formula, space group, system, theory, remark, result
β-Si3N4, P63/m, "interstitial H next to interstitial H, charge -1, spin 1/2, about Cs symmetry", HSE06, this charge is never the stable one, net unpaired spin on all hydrogen atoms combined 0.00 electrons; net unpaired spin on all nitrogen atoms combined 0.36 electrons; net unpaired spin on all silicon atoms combined 0.64 electrons
(100) twin interface in monoclinic ZrO2, -, -, r2SCAN, "from thin grains and few k-points, so it can be tenths of an eV off", energy of the highest occupied state relative to the bulk valence-band top 0.01 eV; lowest unoccupied level relative to the bulk conduction band minimum 0.00 eV
a single Al adatom on monolayer MoS2 under 1.5% of biaxial tension, -, -, transition-state theory on PBEsol with r²SCAN+rVV10's prefactor, the same calculation in r2SCAN+rVV10 missed its lab check on barriers, hopping rate per path in the easiest direction at 25 °C 1.3e+08 s⁻¹; hopping rate per path in the easiest direction at 100 °C 1.1e+09 s⁻¹; hopping rate per path in the easiest direction at 250 °C 1.2e+10 s⁻¹; hopping rate per path in the easiest direction at 400 °C 4.3e+10 s⁻¹
gas-phase reaction Co(MeCp)(C2H4)2 + H2 → CoH(C2H4)2 + MeCpH, -, -, PBE0-D3(BJ), not checked against measurements; a ground state's spin is unsure, "reaction enthalpy change, ΔH_rxn (298 K) 128.8 kJ/mol; reaction entropy at 298 K and 1 bar 107 J/(mol K)"
EtNH2 adsorbed on bare Co(0001), -, "adsorbed as the whole molecule, 1.19 per square nanometre", r²SCAN+rVV10, -, "shortest interfacial N-Co bond, adsorbate N to substrate Co 2.09 Å; largest change in C-N bond length on adsorption 0.017 Å"
"Lu/Ta co-substituted Pca2₁ HfO2 (Lu on 12.5% of cation sites, Ta on 12.5% of cation sites)", -, "at zero stress, one Hf24Lu4Ta4O64 SQS realization, spatially uniform switching, roles of polar and spacer layers exchanged", r²SCAN+rVV10, this method missed its lab check; another path to the same state is lower; real films switch at far lower fields, "E_c,int from the path's maximum slope, forward direction 14.1 MV/cm; intrinsic coercive field for backward switching, from the steepest slope of the energy path 13.9 MV/cm"
rubidium–rhenium neutral-atom pair in isolation, -, "sign convention: + for a positive Re end, state: lowest found", scalar-relativistic r²SCAN, -, μ at 1.4 Å separation -0.59 D; μ at 1.5 Å separation -0.73 D; μ at 1.6 Å separation -1.05 D; μ at 1.8 Å separation -2.44 D; μ at 2 Å separation -4.61 D; μ at 2.2 Å separation -6.17 D
elementary step SiH3F* + * → SiH3* + F* on Mo3Si(110) with Si termination, -, -, r²SCAN+rVV10//rev-vdW-DF2, not checked against measurements, "surface reaction energy ΔE, each adsorbate in its own cell 0.32 eV"
clean C54 TiSi2(001) surface, -, "surface Ti atom (bonded to 8 Si, and to N of the adsorbate; level with the adsorbate-free surface's top heavy atom) beside intact adsorbed pyrrole, adsorption density 0.64 nm⁻²", r²SCAN ΔSCF on r²SCAN+rVV10 geometries, "its lab check passed, but had no case like this; the thin slab distorts; the surface is metastable, as it has a lower form; its calibration, in a metal, may not carry over", "Ti 2p3/2 binding energy (referenced to the Fermi level, calibrated to one measured line) 453.91 eV"
β-Ga2O3, -, "interstitial nitrogen, net spin moment: 1 μB for charge +2, 2 μB for charge +1, metastable defect configuration for charge +2", r2SCAN, this method missed its lab check, double donor level (+2/+1) above E_v 0.63 eV; double donor level (+2/+1) below E_c 2.40 eV
"hydroxylated monoclinic HfO2(-111), with 2.3 terminal OH and 2.3 bridging OH per nm²", -, "band of the wag of CH2 bonded to C and S (mixed with the rock of CH3 bonded to C; one mode per cell) at the reacting site after the step OH* + EtSH → SEt* + H2O, 1.3 nm² cell", PBEsol, not checked against measurements; the product may have lower forms, surface-normal component of the infrared intensity per cell 4.1 km/mol
gaseous SnH3(NiPr2), -, name: (diisopropylamido)trihydridotin, ωB97M-V//ωB97X-D3(BJ), not checked against measurements; the ion is at best metastable, adiabatic electron affinity -0.29 eV; vertical detachment energy of the anion 1.24 eV
wurtzite AlN with Zn on 16.7% of the cation sites and Zr on 16.7% of the cation sites, -, "(0001) film at 0% biaxial strain, one quasi-random Al32Zn8Zr8N48 cell", r²SCAN+rVV10, -, "(Z*_11 + Z*_22)/2 of N, mean, with axis 3 along c -2.72 e; mean Z*_zz of N (z ∥ c) -2.89 e"
polar orthorhombic (Pca21) ZrO2 with Ba on 3.12% of the cation sites and compensating vacancies on 1.56% of the O sites, -, "(001) film at -3% biaxial strain, one quasi-random Zr31BaO63 cell, single domain, axis 1 the long one and 3 along the polarization as counted from fluorite", PBEsol, not checked against measurements, elastic stiffness C11 425 GPa; elastic stiffness C22 335 GPa; elastic stiffness C33 374 GPa; elastic stiffness C23 140 GPa; elastic stiffness C13 136 GPa; elastic stiffness C12 196 GPa
ScSi, Cmcm, "scandium self-interstitial, most stable open-site configuration found, dumbbells excluded", RPBE + dilute-defect thermodynamics, not checked against measurements, "apparent defect formation energy at 300 °C, stoichiometric composition 5.58 eV; effective formation energy at 300 °C with 0.2 at.% excess Sc 3.64 eV; effective formation energy at 300 °C with 0.2 at.% excess Si 6.90 eV"
macedonite (PbTiO3), -, "nitrogen-on-oxygen substitution, Wyckoff 2c, CN = 2 (Ti), d_avg = 1.97 Å", r²SCAN with HSE06 band edges, the host's gap is unsure; this method missed its lab check, triple donor level (+3/+2) above E_v 0.32 eV; triple donor level (+3/+2) below E_c 2.74 eV; transition level (+2/-1) above E_v 0.70 eV; transition level (+2/-1) below E_c 2.35 eV